First-principles data

| compound | system | method | remark | result |
|---|---|---|---|---|
| threefold-coordinated Ga atom with one dangling bond and three N neighbours, near the interface between SiO₂ and the polar faces of Al₀.₂₅Ga₀.₇₅N | 0.6 Å into the Al0.25Ga0.75N from interface 1, the metal face, (0001), of Al0.25Ga0.75N against SiO2, total charge 0, reaction: Ga• + H2O → Ga-OH + H | r²SCAN + harmonic transition-state theory | one path at one site in one model; the released atom ends up bonded, not free; more than one step, with one saddle converged; only H's modes are counted, with one too many at the saddle; no tunnelling; not checked against measurements | factor by which the forward reaction is faster with hydrogen than with deuterium at 125 °C 3.1; factor by which the forward reaction is faster with hydrogen than with deuterium at 400 °C 1.6 |
| hydroxylated α-cristobalite SiO₂(101) (single silanols, 4.9 OH/nm²) | Sb atom (in C8H24GeO2SbSi2; bonded to Ge and 2 Si) of the adsorbed product of the step O-Ge(OMe)3* + Sb(SiMe3)3 → O-Ge(OMe)2(Sb(SiMe3)2)* + SiMe3(OMe) (earlier: Ge(OMe)4 binds at O-H and loses OMe as MeOH), surface coverage 0.61 nm⁻² | r²SCAN ΔSCF on r²SCAN+rVV10 geometries | not checked against measurements; the product may have lower forms; less sure, as electrons probably drifted into a level that the hole pulls down | core-level Sb 3d5/2 binding-energy shift (relative to Sb bonded to 3 Si in gaseous Sb(SiMe3)3) 1.06 eV; final-state (screening) part of the Sb 3d5/2 shift (relative to Sb bonded to 3 Si in gaseous Sb(SiMe3)3) -0.55 eV |
| one Ag adatom at the triangular-microfaceted B step of the Al(111) surface | - | transition-state theory on PBEsol with r²SCAN+rVV10's prefactor | the same calculation in r2SCAN+rVV10 missed its lab check on barriers | hopping rate per path for step descent at 25 °C 1.2e+08 s⁻¹; hopping rate per path for step descent at 100 °C 8.2e+08 s⁻¹; hopping rate per path for step descent at 250 °C 7.2e+09 s⁻¹; hopping rate per path for step descent at 400 °C 2.4e+10 s⁻¹ |
| the gas-phase ligand exchange ScBr3 + Al(N(CH3)2)3 → Sc(N(CH3)2)Br2 + Al(N(CH3)2)2Br | - | PBE0-D3(BJ)//ωB97X-D3(BJ) | not checked against measurements | molar reaction enthalpy ΔrH at T = 298 K -7.4 kJ mol⁻¹ |
| wurtzite AlN co-doped with Mg (8.33% of cation sites) and Sn (8.33% of cation sites) | zero pressure, one Al₄₀Mg₄Sn₄N₄₈ SQS | HSE06 on r²SCAN+rVV10 geometries | this method missed its lab check | calculated bandgap energy (counting any defect levels) 3.73 eV |
| Al(CH3CH(CH2)CH3)Cl2 adsorbed on Al-terminated D023-ZrAl3(110) | - | optB88-vdW//rev-vdW-DF2 | the same calculation in rev-vdW-DF2 missed its lab check | adsorption energy E_ads (negative = bound) -2.12 eV; formation energy taking Al(s), CH₄(g), HCl(g) and H₂(g) as the reference states -1.98 eV |
| clean MgO(100) | F atom (bonded to 2 Mg of the surface) of reacted XeF2 (split into Xe (with no bond to the surface) and 2 × F (on Mg)), surface coverage 0.71 nm⁻² | r²SCAN on r²SCAN+rVV10 geometries | other products may be lower | Bader charge on F in the ground state -0.89 e; final-state Bader charge of F, including the core-hole charge -0.03 e; number of electrons gained by the adsorbate on core-hole formation from Bader analysis, which overestimates the charge transfer 0.13 |
| Pca2_1 ZrO₂ (011) slab in vacuum (8 cation layers) | polarized along c, with F⁻ adsorbates on the positive surface and fluorine substituted for oxygen on the negative, each at a coverage of 2 per 38 Å² | r²SCAN+rVV10 | not checked against measurements; the bare film is only metastable; it may have no barrier to the lower form; only metastable | ionisation energy change ΔIE from the bare film (bulk band-edge reference, two-face average) -0.05 eV |
| initially clean β-Si₃N₄(101̄0) surface after adsorption of 0.8 HBr molecules per nm² | 1.32 nm² supercell | r²SCAN+rVV10 | a rebuilt layer, which a real surface needn't reach; from a provisional projection | initial-state average ICOHP of the back bonds to N left unbroken, for surface Si that gains 1 added Br neighbors -9.75 eV; average Si-N back-bond ICOHP after surface modification (unbroken bonds, surface Si with 1 added Br) -8.06 eV |
| hydroxyl-terminated monoclinic HfO₂(1̄11) with 2.3 terminal and 2.3 bridged OH per nm² | band of the symmetric Hf-O stretch of OH bonded to two Hf (mixed with the antisymmetric Hf-O stretch of O bonded to four Hf; one mode per cell) at the reacting site after the step O-HfCl3* + H2O → O-HfCl2(OH)* + HCl (earlier: HfCl4 binds at O-H and loses Cl as HCl), 1.3 nm² surface cell | DFT (PBEsol) | such values missed their lab check in r2SCAN+rVV10; the product may have lower forms; less sure, as it couples to atoms that were held | wave number (harmonic) 496 cm-1 |
| bare tetragonal SrTiO₃(001), TiO₂-ended, after 5.0 O per nm² were each replaced by 2 Cl | 1.21 nm² supercell | r²SCAN+rVV10 | a rebuilt layer, which a real surface needn't reach | q_Ti from Bader analysis before modification, averaged over surface Ti that will bond to 1 added Cl 2.30 e; mean net atomic charge (Bader) after modification, surface Ti with 1 added Cl neighbours 2.31 e; mean interatomic distance, prior to modification, along the Ti–O back bonds that stay intact, for surface Ti binding 1 added Cl 1.938 Å; ⟨d(Ti–O)⟩ of the intact back bonds after modification for surface Ti bonded to 1 of the added Cl atoms 1.929 Å |
| the aqueous cleavage of the Si-O bond of Si(OSiH3)2(O⁻)-OSiH3 (a cluster model of SiO2 in an alkali) by HF with H3O⁺ | 3 further explicit waters, etchant at 1 mol/L, its parts already together, associative path | PBE0-D3(BJ)/SMD//B3LYP-D4 | this method missed its lab check | Gibbs free energy of the reactant complex relative to the separated reactants at 25 °C -74.5 kJ mol⁻¹; first transition-state free energy with respect to infinitely separated reactants (silicon–fluorine bond formation and hydrogen transfer, 25 °C) -26.4 kJ mol⁻¹; Gibbs free energy of the first intermediate (adduct) relative to the separated reactants at 25 °C -44.3 kJ mol⁻¹; Gibbs energy ΔG of the 2nd intermediate (addition complex) relative to the infinitely separated reactants at 25 °C -39.1 kJ mol⁻¹; relative Gibbs energy of the post-reaction complex (25 °C, separated reactants as zero) -70.0 kJ mol⁻¹ |
| reaction Mo(OH)Cl₄* + H* → MoCl₄* + H₂O* on Mo/Si-terminated tetragonal MoSi₂(110) | - | harmonic transition-state theory on r²SCAN+rVV10//rev-vdW-DF2 | the same calculation in rev-vdW-DF2 missed its lab check on barriers; the saddle is only one stage's, and another may be higher; DFT didn't follow the whole path | 200 °C forward rate constant per site at unit coverages, log10(k/s⁻¹) -0.2; 300 °C forward rate constant per site at unit coverages, log10(k/s⁻¹) 2.0; 400 °C forward rate constant per site at unit coverages, log10(k/s⁻¹) 3.6; log10 of the backward rate constant in site⁻¹ s⁻¹ at 300 °C and unit coverages 1.8 |
| HCHO on Ru(0001) precovered with 1.3 ethylbenzene molecules per nm² | 1.59 nm² cell, PhEt: ethylbenzene | r²SCAN+rVV10//rev-vdW-DF2 | the same calculation in rev-vdW-DF2 missed its lab check on clean surfaces | adsorption energy E_ads (negative = bound) -1.77 eV |
| amorphous In-Ga mixed oxide with a molar In-to-Ga ratio of 1:5 | Ga atom (bonded to 4 O; 3.16 Å from the defect) at an O vacancy (charge 0; the missing O was bonded to 2 In and 2 Ga; nearest metals Ga at 1.0 Å, Ga at 2.2 Å, In at 2.2 Å, In at 2.8 Å and Ga at 3.2 Å) | HSE06 on r²SCAN geometries | such values missed their lab check; a learned potential made the glass | NQCC C_Q for Ga-71 27.6 MHz |
| Si | (In_Si + Niᵢ) complex, q = 0, S = 1/2, approximate Cs symmetry | DD-PBE0 on HSE06 geometries | - | total spin population on the In atoms 0.10 electrons; total spin population on the Ni atoms 0.24 electrons; total spin population on the Si atoms 0.66 electrons |